| Compound | Space group | Case | Functional | Result |
|---|---|---|---|---|
| Sr4SiGeO8 | F222 | +0.75% shear strain between [100] and [001] | PET-OMat-S (machine-learned potential) | strain energy 0.081 meV atom⁻¹; shearing stress (τ) 0.228 GPa |
| SrYAl4 | F-43m, No. 216 | -1% (110) biaxial strain | PET-OMAD-S (machine-learned potential) | strain energy 1.937 meV atom⁻¹; average in-plane stress (tensile positive) -1.412 GPa |